Computed values

Within DFT-r2SCAN, a Zn atom (neighbours O at 1.94, 1.98 and 2.01 Å; H at 1.67 Å; nearest metal Zn at 2.79 Å; 1.67 Å from the defect) at an O vacancy holding one H (charge +1; as H on metal; the missing O was bonded to 1 In and 2 Zn; nearest metals Zn at 1.8 Å, In at 2.0 Å, Zn at 2.6 Å, Zn at 3.4 Å and Zn at 3.4 Å) in a-In–Ga–Zn–O with cation ratio In:Ga:Zn = 2:1:3 (remark: such values missed their lab check; a learned potential made the glass) is found to have an electric quadrupole interaction constant C_Q(⁶⁷Zn) of 24.6 MHz and an electric field gradient asymmetry parameter of 0.16.
An O atom (bonded to 1 In and 3 Zn; 2.87 Å from the defect) at an O vacancy with one H 3.4 Å away (charge -1; as H on metal; the missing O was bonded to 3 In and 1 Zn; the metals nearest to the vacant site are In at 1.7 Å, Zn at 2.0 Å, Zn at 2.2 Å, Zn at 2.7 Å and Zn at 3.0 Å) in In-Zn-O in the amorphous phase (In:Zn at. ratio 1:3) was studied in DFT-r2SCAN (remark: not checked against measurements; a learned potential made the glass; it may ionize in a larger cell; metals trap two of the electrons, and in HSE06 such forms are almost never as stable as charge +1; without the cell's charged background, about 0.2 eV higher per unit of positive charge; with the core hole its sign may differ), where its initial-state O 1s core-level shift (CLS) from the mean O binding energy in the defect-free film equals 0.10 eV and its initial-state chemical shift of the O 1s XPS binding energy from the same atom's defect-free value equals -0.05 eV.
The removal of one surface atom as Ag(g) on initially bare Ag(100), after adsorbing 3.0 O per nm² (1.33 nm² cell) was studied in r²SCAN+rVV10 (remark: not checked against measurements; an upper bound), where its minimum removal energy over the sites sampled, any ligands coming from the surface equals 3.76 eV.
Within r²SCAN+rVV10, polar orthorhombic (Pca21) HfO2 with Al on 6.25% of the cation sites and Mo on 3.12% of the cation sites (stress-free, one quasi-random Hf29Al2MoO64 cell, uniform polarization reversal with the polar and spacer layers swapping roles) (remark: not checked against measurements) is found to have a barrier height for polarization switching of 46.9 meV per formula unit, an energy of the switched state referenced to the as-built state, dopants staying on the same sites of 10.6 meV per formula unit and a ½ΔP on switching, c-axis component of 45.9 μC cm⁻².
the reaction Ru(chd)(CO)3* → Ru(cyclo[CH2CHCHCHCHCH])(CO)3* + H* on Al-terminated RuAl(100) precovered with 6.2 CH3 per nm² (1.61 nm² cell, chd: 1,3-cyclohexadiene) was studied in RPBE//rev-vdW-DF2 (remark: the barrier may be too high, as the path starts above the reactants' lowest state), where its transition-state energy referenced to the vapor-phase reactant equals 4.94 eV.
Within DFT-r2SCAN, a Ga atom (bonded to 4 O; 3.88 Å from the defect) at an O vacancy (charge 0; the missing O was bonded to 3 Ga; nearest metals Ga at 1.6 Å, Ga at 1.6 Å, Ga at 2.9 Å, Zn at 3.7 Å and Ga at 3.7 Å) in Ga-Zn-O in the amorphous phase (Ga:Zn at. ratio 5:1) (remark: not checked against measurements; a learned potential made the glass; with the core hole its sign may differ) is found to have an initial-state Ga 1s core-level shift (CLS) from the mean Ga binding energy in the defect-free film of -0.38 eV and an initial-state chemical shift of the Ga 1s XPS binding energy from the same atom's defect-free value of -0.37 eV.
Within LAK on r²SCAN geometries, 4H-SiC (space group P6₃mc) in which V replaces 2.78% of the C atoms (1.3×10²¹ cm⁻³) (periodic array of neutral dopants, site beside 4 Si (hexagonal), at the undoped r2SCAN lattice, site symmetry m, no spin-orbit coupling) (remark: not checked against measurements; another form is close in energy, and other methods may prefer it) is found to have a first moment of the majority-spin V d-derived conduction-band level, measured from the VBM of 3.82 eV, a bottom of the majority-spin V d level in the conduction band, above the valence band edge of 3.35 eV, an upper edge of the majority-spin V d band in the conduction band, above the VBM of 4.54 eV, a filling of the majority-spin V d level in the conduction band of 0.0 % and a PDOS weight on V of the majority-spin V-d conduction-band level of 46 %.
the reaction Ni(dmap)2* → Ni(dmap)* + dmap* on Ni/Si-terminated NiSi(111) precovered with 13.0 Si per nm² (1.54 nm² cell, dmap: 1-dimethylamino-2-propoxide) was studied in optB88-vdW//rev-vdW-DF2 (remark: this method puts whole depositions too far uphill; the surface itself rearranges; the search may have missed a lower arrangement of the layer), where its ΔE of reaction with adsorbates at infinite separation equals -3.43 eV.